amorphous indium zinc oxide with an atomic In:Zn ratio of 1:1, In atom (neighbours O at 2.03, 2.12, 2.14, 2.21 and 2.24 Å; nearest metal Zn at 3.04 Å; 4.92 Å from the defect) at an O vacancy holding one H (charge 0; as H on metal; the missing O was bonded to 2 In and 2 Zn; nearest metals In at 2.0 Å, Zn at 2.1 Å, In at 2.2 Å, Zn at 2.3 Å and Zn at 3.0 Å)
functional: r2SCAN
remark: a learned potential made the glass; it may ionize in a larger cell; this form is never the stable one in HSE06
s-orbital spin population in the atom's PAW sphere: 0.002 electrons
p spin population ρ$_{p}$ inside the atom's PAW sphere: 0.004 electrons
d-projected spin population within the atomic PAW sphere: 0.005 electrons

reaction of adsorbed N,N'-dimethylacetamidinate with adsorbed HCOOH to give adsorbed N,N'-dimethylacetamidine and adsorbed HCOO on Ru(10$\bar{1}$1), HMe-amd: N,N'-dimethylacetamidine, Me-amd: N,N'-dimethylacetamidinate
functional: harmonic transition-state theory on RPBE//rev-vdW-DF2
log₁₀(k$_{1}$/s⁻¹), forward step, per site with θ = 1 for each adsorbed reactant, T = 200 °C: 7.4
log₁₀(k$_{1}$/s⁻¹), forward step, per site with θ = 1 for each adsorbed reactant, T = 300 °C: 8.4
log₁₀(k$_{1}$/s⁻¹), forward step, per site with θ = 1 for each adsorbed reactant, T = 400 °C: 9.0
log10 of the backward rate constant in site⁻¹ s⁻¹ at 300 °C and unit coverages: -0.1

gaseous Sc(SH)3, name: tris(sulfanyl)scandium
functional: ωB97M-V//ωB97X-D3(BJ)
Sc 3d contribution to the orbital occupied by the extra electron at the optimized anion geometry: 60 %
Sc 4s contribution to the orbital occupied by the extra electron at the optimized anion geometry: 22 %
contribution from outside the free atoms' occupied shells to the extra electron's orbital in the optimised anion: 16 %
r$_{rms}$ of the extra electron's orbital in the relaxed anion: 1.6 Å

L12 MgAg$_{3}$
functional: r2SCAN + Boltzmann transport with electron-phonon scattering
remark: this method missed its lab check
electron-phonon resistivity ρ$_{e}$-ph at T = 295 K: 3.00 μΩ·cm
carrier mean free path of the electrons at 295 K, as the ρλ product over the electron-phonon resistivity: 28.6 nm

a-InGaZnO$_{4}$ model prepared by cooling at 3 K/ps, Ga atom (with a share of the trapped electrons; neighbours O at 1.93, 2.03, 2.03 and 2.07 Å; nearest metal Ga at 2.60 Å; 1.21 Å from the defect) at an O vacancy holding one H (charge -1; as H on metal; the missing O was bonded to 1 In, 1 Ga and 2 Zn; nearest metals Ga at 1.2 Å, Ga at 1.7 Å, Ga at 2.8 Å, Zn at 3.0 Å and In at 3.3 Å)
functional: HSE06 on r2SCAN geometries
remark: such values missed their lab check; a learned potential made the glass; it may ionize in a larger cell; metals trap two of the electrons, and in HSE06 such forms are almost never as stable as charge +1; the sign means little, as η is near 1
⁷¹Ga quadrupole coupling constant (C_Q): -13.6 MHz
electric-field-gradient (EFG) asymmetry η: 0.89

amorphous indium zinc oxide with an atomic In:Zn ratio of 2:1, O atom (bonded to 3 In; 3.87 Å from the defect) at an O vacancy (charge +2; the missing O was bonded to 1 In and 3 Zn; nearest metals Zn at 2.0 Å, Zn at 2.0 Å, Zn at 2.3 Å, In at 2.7 Å and In at 3.3 Å)
functional: r2SCAN
remark: not checked against measurements; a learned potential made the glass; without the cell's charged background, about 0.2 eV higher per unit of positive charge; with the core hole its sign may differ
initial-state O 1s core-level binding energy shift relative to the O average in the defect-free film: -0.28 eV
initial-state oxygen 1s core-electron binding energy minus that of the same atom without the defect: 0.21 eV

hydroxylated α-Al2O3(0001), with 15.3 bridging OH per nm², C atom (in C4H10Ga; bonded to 2 H, C and Ga; one of 2 alike) of the adsorbed product of the step O-H* + GaEt3 → O-GaEt2* + C2H6, coverage 0.73 per nm²
functional: r2SCAN on r2SCAN+rVV10 geometries
remark: the product may have lower forms
C Bader charge (ground state): -0.29 e
QTAIM charge of C in the presence of the core hole, including the hole's charge: -1.15 e
core-hole-induced increase in the adsorbate's Bader electron count (overestimates CT): 0.13

dissociation of adsorbed MoOCl$_{4}$ into adsorbed MoOCl$_{3}$ and Cl on Mo-covered, Si-terminated tetragonal MoSi$_{2}$(112) (19.4 Mo nm⁻²), simulation cell of 1.24 nm² in the surface plane
functional: harmonic transition-state theory on optB88-vdW//rev-vdW-DF2
remark: the same calculation in rev-vdW-DF2 missed its lab check on clean surfaces' barriers; the saddle has no imaginary mode on a rigid slab; an earlier saddle may be higher; may be too fast, as any rise to the separated fragments isn't counted
log10 of the reaction probability per gas-surface collision at 300 °C: 0.0

gaseous Ru(MeCp)H, name: hydrido(methylcyclopentadienyl)ruthenium
functional: ωB97M-V//ωB97X-D3(BJ)
remark: a ground state's spin is unsure
Ru 4d contribution to the orbital occupied by the extra electron at the optimized anion geometry: 66 %
C 2p contribution to the orbital occupied by the extra electron at the optimized anion geometry: 28 %
contribution from outside the free atoms' occupied shells to the extra electron's orbital in the optimised anion: 6 %
r$_{rms}$ of the extra electron's orbital in the relaxed anion: 1.8 Å

Al-Sc compound Al$_{3}$Sc (Pm$\bar{3}$m), substitutional Pd solute on the Al site at a coherent (111) twin boundary, mirror-type twin boundary
functional: r2SCAN (VASP)
relaxation volume far from the fault: -1.0 Å3

polar orthorhombic (Pca2_1) ZrO$_{2}$, La on 12.5% of cation sites, Si on 6.25% of cation sites, compensating O vacancies on 3.12% of O sites, stress-free, Zr$_{26}$La$_{4}$Si$_{2}$O$_{62}$ SQS supercell, one configuration
functional: r2SCAN+rVV10
remark: the polar phase is strongly distorted
mean Born effective charge on La atoms: 4.27 e
mean Born effective charge on Zr atoms: 5.30 e
mean Born effective charge on Si atoms: 3.63 e
mean Born effective charge on O atoms: -2.62 e

5-layer stack of WS2 in AbA BcB CaC BcB CaC stacking, stacking listed bottom to top, anions in uppercase
functional: rev-vdW-DF2
remark: not checked against measurements
vacuum-aligned VBM (upper-side vacuum): -5.390 eV
CBM energy referenced to the top-surface vacuum level: -4.313 eV

Ta(CH$_{3}$)$_{3}$Cl$_{2}$* dissociation into Ta(CH$_{3}$)$_{2}$Cl$_{2}$* + CH$_{3}$* on the nitrogen-terminated (10$\bar{1}$1) surface of ε-TaN
functional: rev-vdW-DF2
remark: it probably has a faster way to split; further bonds break past the saddle
Ta-C bond length in the transition state (breaking bond): 2.99 Å
imaginary frequency of the transition state (magnitude, rigid slab): 8 cm⁻¹
net charge on the adsorbate at the saddle point (Bader partitioning): -0.53 e
ZPVE correction to the forward barrier height: -0.02 eV

electron-induced dipolar dissociation of gaseous ScH$_{2}$(OH) into H⁻ and ScH(OH)⁺
functional: ωB97M-V//ωB97X-D3(BJ)
remark: not checked against measurements
thermodynamic threshold energy at 0 K: 8.60 eV

gas-phase dissociation Ti(NH2)3(NMe2) → Ti(NH2)2(NMe2) + NH2
functional: ωB97M-V//ωB97X-D3(BJ)
remark: not checked against measurements
bond dissociation energy (BDE) at 0 K: 3.58 eV

adsorbate-free Rh (111) facet, surface Rh atom (bonded to 9 Rh, and to F of the adsorbate; 0.1 Å above the adsorbate-free surface's top heavy atom; one of 3 alike) beside intact adsorbed WF6, coverage 1.01 × 10¹⁴ cm⁻²
functional: r2SCAN+rVV10
shortest Rh-Rh bond distance: 2.64 Å
longest Rh–Rh bond: 2.73 Å
surface–adsorbate Rh–F bond length: 2.17 Å